PBE predicts that Cu2BiSbS4 in P21/m (+2.4% uniaxial strain along [010]) has a longest center-to-vertex distance in the Bi coordination polyhedron of 2.699 Å and a mean lateral strain ε_lat of -0.734 %.

r2SCAN predicts that LiBiI4 in Imma (+1% biaxial strain in the (001) plane) has a longest center-to-vertex distance in the Bi coordination polyhedron of 3.128 Å and an ε_⊥ (normal to the (001) plane) of -0.971 %.

PBE predicts that PbBiO2Cl in Cmcm has a longest center-to-vertex distance in the Bi coordination polyhedron of 2.247 Å.

PBE predicts that GeBiSbTe4 in P2 (+1.2% biaxial strain in the (001) plane) has a longest center-to-vertex distance in the Bi coordination polyhedron of 3.500 Å and an ε_⊥ (normal to the (001) plane) of -1.031 %.

LDA gives Ta2Nb2AsBi3 in C2 (-2% biaxial strain in the (001) plane) a longest center-to-vertex distance in the Bi coordination polyhedron of 2.885 Å and an ε_⊥ (normal to the (001) plane) of 0.880 %.

PBEsol predicts that LiBiSeTe in Pmn21 (+3% uniaxial strain along [001]) has a longest center-to-vertex distance in the Bi coordination polyhedron of 3.581 Å and a mean lateral strain ε_lat of -0.443 %.

PBE predicts that Li2BiSbS4 in Pmma (at 1 GPa) has a longest center-to-vertex distance in the Bi coordination polyhedron of 2.844 Å and a volumetric strain of -1.625 %.